Crystal & Case & Theory & Net moment [μB/atom] \\
\hline
Au & (111) film, about 9 Å thick, with Mo for the outermost Au & DFT-PBE & 0.06 \\